Computed values

| formula | system | method | remark | IP on the negative side of the polarization [eV] | electron affinity χ of the positively poled surface [eV] | electron affinity χ of the negatively poled surface [eV] |
|---|---|---|---|---|---|---|
| freestanding Hf$_{0.5}$Zr$_{0.5}$O$_{2}$ membrane with (011) faces and 8 cation layers, derived from the polar oIII polymorph (Pca2_1) | c as the polar axis, Hf layers alternating with Zr layers, 37 Å² surface cell with 3 H$_{2}$O added to each side and 1 H⁺ removed from the positive side and placed on the negative side | r2SCAN+rVV10 | not checked against measurements; some molecules are loosely bound and turn easily; sensitive to the arrangement of H; the k-mesh can miss a band edge | 6.69 | 1.39 | 2.03 |